Simulation summary

Sc–ligand bond breaking in Sc(CH$_{3}$CH(CH$_{2}$)CH$_{3}$)I2* to produce ScI$_{2}$* + CH$_{3}$CH(CH$_{2}$)CH$_{3}$* on the Al/Sc-terminated Al$_{3}$Sc(111) slab by RPBE//rev-vdW-DF2 (remark: the saddle is mainly another motion than the bond's breaking) -> E$_{TS}$ − E$_{IS}$, with the adsorbed reactant as initial state 0.81 eV
Ru(10$\bar{1}$5) surface reaction cyclo[CH$_{2}$CH$_{2}$CH$_{2}$CHCHCH]* → 1,3-cyclohexadiene* + H*, chd: 1,3-cyclohexadiene by optB88-vdW//rev-vdW-DF2 (remark: the same calculation in rev-vdW-DF2 missed its lab check) -> E$_{TS}$ − E$_{IS}$, with the adsorbed reactant as initial state 0.30 eV
CH$_{3}$CN(a) → CH$_{2}$CN(a) + H(a) on NiSi(111)-Ni/Si by RPBE//rev-vdW-DF2 -> E$_{TS}$ − E$_{IS}$, with the adsorbed reactant as initial state 1.20 eV, energy of the activated complex relative to the reactant in the gas phase 0.32 eV
the reaction CHNH* → HCN* + H* on Mo(321) by RPBE//rev-vdW-DF2 -> E$_{TS}$ − E$_{IS}$, with the adsorbed reactant as initial state 1.29 eV
RhH(PF$_{3}$)$_{4}$(ads) → RhH(PF$_{3}$)$_{3}$(ads) + PF$_{3}$(ads) on P-covered Rh(111), initial P coverage 5.1 atoms nm⁻², surface cell area 1.57 nm² by rev-vdW-DF2 (remark: this method missed its lab check on clean surfaces' barriers) -> E$_{TS}$ − E$_{IS}$, with the adsorbed reactant as initial state 0.95 eV, energy of the activated complex relative to the reactant in the gas phase 0.40 eV
elementary step CH$_{3}$NH$_{2}$* + * → CH$_{2}$NH$_{2}$* + H* on tetragonal MoSi$_{2}$(112) with Si termination by optB88-vdW//rev-vdW-DF2 (remark: the same calculation in rev-vdW-DF2 missed its lab check; the barrier may be too low, as DFT didn't follow the whole path) -> E$_{TS}$ − E$_{IS}$, with the adsorbed reactant as initial state 1.67 eV, energy of the activated complex relative to the reactant in the gas phase 0.42 eV
the reaction CH2OH* → CHOH* + H* on Ru/Si-terminated CsCl-type RuSi(110) by optB88-vdW//rev-vdW-DF2 (remark: the same calculation in rev-vdW-DF2 missed its lab check) -> E$_{TS}$ − E$_{IS}$, with the adsorbed reactant as initial state 0.72 eV
SiClN(C(CH$_{3}$)(NCH$_{3}$))(CH$_{3}$)* → SiN(C(CH$_{3}$)(NCH$_{3}$))(CH$_{3}$)* + Cl* on the Ni-terminated δ-Ni$_{2}$Si(100) surface (b < a < c) by rev-vdW-DF2 (remark: this method missed its lab check; the surface itself rearranges) -> E$_{TS}$ − E$_{IS}$, with the adsorbed reactant as initial state 0.23 eV
Al(CH$_{3}$)$_{2}$Cl* → Al(CH$_{3}$)$_{2}$* + Cl* on Al-terminated θ-CuAl$_{2}$(001) with 10.9 N/nm² preadsorbed, surface cell area 1.46 nm² by rev-vdW-DF2 (remark: this method missed its lab check on clean surfaces' barriers; the surface itself rearranges; may include a further rebuilding of the surface) -> E$_{TS}$ − E$_{IS}$, with the adsorbed reactant as initial state 0.88 eV, E$_{a}$,rev (from separately adsorbed products) 0.14 eV
reaction Mo((CH3)3CN)2(N(CH3)2)2* → Mo(CH3C(CH2)(CH3)N)((CH3)3CN)(N(CH3)2)2* + H* on Mo/N-terminated β-Mo2N(001) by r²SCAN+rVV10//rev-vdW-DF2 (remark: the same calculation in rev-vdW-DF2 missed its lab check; the program warned about an electronic state) -> E$_{TS}$ − E$_{IS}$, with the adsorbed reactant as initial state 0.77 eV, energy of the activated complex relative to the reactant in the gas phase -5.46 eV
TiNBr$_{2}$(a) → TiNBr(a) + Br(a) on TiN(100)-N/Ti by r²SCAN+rVV10//rev-vdW-DF2 (remark: the same calculation in rev-vdW-DF2 missed its lab check; the saddle has no imaginary mode on a rigid slab) -> E$_{TS}$ − E$_{IS}$, with the adsorbed reactant as initial state 1.33 eV
the reaction SiBrI2* → SiBrI* + I* on Si-terminated C49-TiSi2(021) (axes a < c < b) by r²SCAN+rVV10//rev-vdW-DF2 (remark: the same calculation in rev-vdW-DF2 missed its lab check; the surface itself rearranges; an adsorbate has partly split; further bonds break past the saddle) -> E$_{TS}$ − E$_{IS}$, with the adsorbed reactant as initial state 0.12 eV
reaction IrCp(CO)* → Ir(CO)* + (Cp)* on Al/Ir-terminated IrAl(110) by RPBE//rev-vdW-DF2 -> E$_{TS}$ − E$_{IS}$, with the adsorbed reactant as initial state 1.20 eV
the reaction CH3CH(CH2)NC(CH3)O* → CH3CH(CH)NC(CH3)O* + H* on Co(0001) by rev-vdW-DF2 (remark: this method missed its lab check) -> E$_{TS}$ − E$_{IS}$, with the adsorbed reactant as initial state 0.47 eV
reaction SiHF$_{2}$(a) → SiF$_{2}$(a) + H(a) on PtSi(011), Si termination, b < a < c axis convention by r²SCAN+rVV10//rev-vdW-DF2 (remark: the same calculation in rev-vdW-DF2 missed its lab check) -> E$_{TS}$ − E$_{IS}$, with the adsorbed reactant as initial state 0.51 eV
reaction Ir(hfac)(CO)* → Ir(hfac)* + CO* on Ir(111), hfac: hexafluoroacetylacetonate by RPBE//rev-vdW-DF2 (remark: the top lies below the separated reactants or products) -> E$_{TS}$ − E$_{IS}$, with the adsorbed reactant as initial state -0.59 eV
splitting of adsorbed HCl into chlorine and hydrogen adatoms on the aluminum-terminated (110) face of gamma-phase TiAl by RPBE//rev-vdW-DF2 -> E$_{TS}$ − E$_{IS}$, with the adsorbed reactant as initial state 0.17 eV, energy of the activated complex relative to the reactant in the gas phase 0.14 eV
formation of acac_ads and H_ads from Hacac_ads on the Cu(111) slab, Hacac: acetylacetone (enol), acac: acetylacetonate by optB88-vdW//rev-vdW-DF2 (remark: the same calculation in rev-vdW-DF2 missed its lab check) -> E$_{TS}$ − E$_{IS}$, with the adsorbed reactant as initial state 1.09 eV, energy of the activated complex relative to the reactant in the gas phase 0.36 eV
the reaction Al(CH3)2Cl2* → Al(CH3)2Cl* + Cl* on Al-terminated Al3Ti(110) by RPBE//rev-vdW-DF2 (remark: the saddle is mainly another motion than the bond's breaking) -> E$_{TS}$ − E$_{IS}$, with the adsorbed reactant as initial state 0.61 eV
splitting of chemisorbed SiH$_{3}$I into adsorbed SiH$_{2}$I and a hydrogen adatom on Si-terminated NbSi$_{2}$(10$\bar{1}$2) by optB88-vdW//rev-vdW-DF2 (remark: the same calculation in rev-vdW-DF2 missed its lab check; it probably has a faster way to split; the saddle is mainly another motion than the bond's breaking) -> E$_{TS}$ − E$_{IS}$, with the adsorbed reactant as initial state 0.13 eV, energy of the activated complex relative to the reactant in the gas phase -0.40 eV
the reaction NHNH* → 2 NH* on N-terminated ε-TaN(10-11) by optB88-vdW//rev-vdW-DF2 (remark: the same calculation in rev-vdW-DF2 missed its lab check) -> E$_{TS}$ − E$_{IS}$, with the adsorbed reactant as initial state 0.86 eV, energy of the activated complex relative to the reactant in the gas phase -3.70 eV
formation of Al(N(CH$_{3}$)$_{2}$)2* and N(CH$_{3}$)$_{2}$* from Al(N(CH$_{3}$)$_{2}$)3* on the RhAl(110) slab with both Al and Rh in the terminating layer by optB88-vdW//rev-vdW-DF2 (remark: the same calculation in rev-vdW-DF2 missed its lab check) -> E$_{TS}$ − E$_{IS}$, with the adsorbed reactant as initial state 0.61 eV, energy of the activated complex relative to the reactant in the gas phase -2.24 eV
conversion of cyclo[CCHCHCHCHCH]* to cyclo[CCCHCHCHCH]* + H* over Si-terminated t-WSi$_{2}$(112) (t = tetragonal) by RPBE//rev-vdW-DF2 -> E$_{TS}$ − E$_{IS}$, with the adsorbed reactant as initial state 1.95 eV
CHCCHCHC(a) → CCHCHC(a) + CH(a) on the nickel (111) surface by r²SCAN+rVV10//rev-vdW-DF2 (remark: the same calculation in rev-vdW-DF2 missed its lab check) -> E$_{TS}$ − E$_{IS}$, with the adsorbed reactant as initial state 1.06 eV